Computed values

Within r2SCAN+rVV10, the reaction N-SiHCl2* + N → N-SiCl2* + NH (hydrogen abstraction by a radical; following N-H* + SiHCl3 → N-SiHCl2* + HCl; the grafted Si is bonded to one NH of the surface) on NH2/NH-terminated β-Si3N4(0001) (6.0 and 6.0 nm⁻², respectively) (1.50 nm² supercell) is found to have a TS bond length of the new N-H bond of 1.30 Å, a TS bond length of the scissile Si-H bond of 1.73 Å and a lower limit of the transition-state imaginary vibrational frequency of 1255 cm-1.